Simulation summary

Q: What does CCSD(T)//ωB97X-D3(BJ) give for the gas-phase dissociative ionization e⁻ + HfH(NMe2) → HfH + NMe2⁺ + 2 e⁻ (remark: not checked against measurements; the spin-orbit correction may lower a closed shell slightly too much; a ground state's spin is unsure; the ion is taken intact, though it has a lower isomer)?
A: The thermochemical threshold energy at 0 K is 13.11 eV.